DFT-PBEsol predicts that a Fe3 Mn2(100) slab [C2/m] (5.7 Å thick film) has a calculated band gap Eg of 0.00 eV. HSE06@PBE gives a Cd1 S3 Zn2(110) slab [Cmc2₁] (17.5 Å thick film) a calculated band gap Eg of 3.05 eV. HSE12 gives the (11-20) surface of MgScIr2Ga2 [P-3m1] (8.7 Å film) a calculated band gap Eg of 0.00 eV. hybrid DFT (HSE06) gives an Ag1 Au1 Ga1 Sc1(110) slab [F4̄3m] (9.2 Å thick film) a calculated band gap Eg of 0.00 eV. hybrid DFT (HSE06) gives a Hf2 In1 Pd3(101̄0) slab [P3̄m1] (12.0 Å thick film) a calculated band gap Eg of 0.00 eV. DFT (r2SCAN) predicts that the (010) surface of GaO [Immm] (9.9 Å film) has a calculated band gap Eg of 2.56 eV. r2SCANh predicts that As2 Na1 O7 Sc1 [C2] has a calculated band gap Eg of 5.50 eV. HSEsol gives an Ir4 Zn5(110) slab [I4/mmm] (5.6 Å thick film) a calculated band gap Eg of 0.00 eV.